First-principles data

compound & case & method & remark & Frenkel-Kontorova shear soliton energy [eV/nm] & tensile domain-wall energy per unit length in the FK model [eV/nm] & tensile DW width (FK model) [nm] \\
\hline
an antiparallel bilayer of SnS2 sliding from AbC AcB to AbC BaC stacking & at -4% biaxial strain, sites lettered from the bottom, anions in capitals & r2SCAN+rVV10 & not checked against measurements & 0.734 & 1.231 & 7.66 \\
α-In$_{2}$Se$_{3}$ bilayer with outward-facing fourfold-coordinated sides along the AbBcA BaCcB → AbBcA CbAaC sliding path & -2% in-plane biaxial strain, sites labeled bottom to top, uppercase for anions and lowercase for cations & r2SCAN+rVV10 & not checked against measurements; a layer's own planes slip at some shifts, so it may keep its form only by symmetry & 0.675 & 1.268 & 7.03 \\
bilayer SnSe$_{2}$ in antiparallel alignment as it slides from the AbC AcB to the AbC BaC configuration & -2% in-plane biaxial strain, sites labeled bottom to top, uppercase for anions and lowercase for cations & optB86b-vdW & not checked against measurements; sensitive to the choice of valence shells & 0.775 & 1.287 & 5.59 \\
0°-aligned H-MoTe$_{2}$ bilayer undergoing interlayer slip from AbA BcB to AbA CaC & compressive normal stress of 2 GPa across the layers, letters run bottom to top, capital letters denote anions & r2SCAN+rVV10 & not checked against measurements & 1.154 & 1.857 & 4.23 \\
R-stacked bilayer WSe$_{2}$ sliding from the AbA BcB to the AbA CaC configuration & compressive normal stress of 0.5 GPa across the layers, letters run bottom to top, capital letters denote anions & r2SCAN+rVV10 & not checked against measurements & 0.995 & 1.570 & 6.36 \\
stack of two identically oriented BN monolayers gliding from the Ab Bc to the Ab Ca arrangement & compressive normal stress of 0.5 GPa across the layers, letters run bottom to top, capital letters denote anions & rev-vdW-DF2 & not checked against measurements; sensitive to the choice of valence shells & 0.755 & 1.210 & 10.35 \\
R-stacked bilayer MoSe$_{2}$ sliding from the AbA BcB to the AbA CaC configuration & site order: bottom to top, uppercase = anion & optB86b-vdW & not checked against measurements; sensitive to the choice of valence shells & 0.908 & 1.451 & 6.05 \\
a parallel bilayer of WS2 sliding from AbA BcB to AbA CaC stacking & at +1% biaxial strain, sites lettered from the bottom, anions in capitals & optB86b-vdW & not checked against measurements; sensitive to the choice of valence shells & 0.952 & 1.516 & 6.62 \\
bilayer PtS$_{2}$ in antiparallel alignment as it slides from the AbC AcB to the AbC BaC configuration & site order: bottom to top, uppercase = anion & rev-vdW-DF2 & not checked against measurements; sensitive to the choice of valence shells & 0.923 & 1.534 & 4.94 \\
bilayer InSe (parallel, AbbA BccB → AbbA CaaC sliding) & +4% in-plane biaxial strain, sites labeled bottom to top, uppercase for anions and lowercase for cations & LDA & not checked against measurements & 0.772 & 1.219 & 4.38 \\
R-stacked bilayer MoS$_{2}$ sliding from the AbA BcB to the AbA CaC configuration & -2% in-plane biaxial strain, sites labeled bottom to top, uppercase for anions and lowercase for cations & rev-vdW-DF2 & not checked against measurements; sensitive to the choice of valence shells & 0.997 & 1.603 & 6.68 \\